DFT results

SCAN run on Mg2AsH [P4/mmm], Se substituting for As, 1 in 8 finished: DOS near E_F (about ±0.4 eV) = 0.063 states/eV per atom
MACE-MPA-0 (machine-learned potential) run on Ru2CuAl (1 0 0) surface [Pmn2_1], 8.6 Å thick finished: E_surf = 1.67 J m⁻²